DFT results

* Ca16Si3Sb2Te7 (space group P1), neutral V_Te, Te-rich: r2SCAN meta-GGA defect formation energy 4.24 eV
* Ca4Sc7HfZr4AsS23 (space group P1), neutral V_S, S-rich: r2SCAN+rVV10 defect formation energy 4.02 eV
* W4CoIr3 (space group Pmm2), neutral V_Co, Co-rich: r2SCAN meta-GGA defect formation energy 2.53 eV
* FeGaAlSe4 (space group P222), neutral V_Ga, Ga-rich: r2SCAN meta-GGA defect formation energy 2.86 eV
* Sr3La5Al8O24 (space group Pm-3m), neutral V_O, O-rich: r2SCAN meta-GGA defect formation energy 0.24 eV
* CaMnSiO5 (space group C2/c), neutral V_O, O-rich: B3LYP defect formation energy 1.62 eV
* Er2AgO4 (space group Cmce), neutral V_O, O-rich: r2SCAN meta-GGA defect formation energy 1.71 eV
* Ti2V2GaAlC2 (space group P-6m2), neutral v_C, C-rich: r2SCAN meta-GGA defect formation energy 3.04 eV
* CaZr20Nb6N27 (space group R-3m), neutral V_N, N-rich: r2SCAN meta-GGA defect formation energy 2.83 eV
* Mn6Ti2N7 (space group P4/mmm), neutral N vacancy, N-rich: r2SCAN meta-GGA defect formation energy 1.02 eV
* Hf3NiPt2 (space group Cmcm), neutral Ni vacancy, Ni-rich: r2SCAN meta-GGA defect formation energy 2.21 eV
* Sr6BeTh6F30 (space group R-3), neutral V_Th, Th-rich: r2SCAN+rVV10 defect formation energy 3.76 eV